{"compound": "SiO2 (amorphous, dried, strained and exposed Si, free OH: 1.4/nm²)", "system": "S atom (bonded to H and C, and to Si of the surface) of intact adsorbed EtSH, surface concentration Γ = 0.69 nm⁻²", "method": "r2SCAN ΔSCF on r2SCAN+rVV10 geometries", "remark": "its lab check passed, but had no case like this; one small patch, and a learned potential made the glass; the surface is metastable, as it has a lower form; at best metastable, as a reacted form is lower", "S 2p3/2 BE (vs. E_vac of the adsorbate-free surface, one-point calibration to experiment) [eV]": 170.91}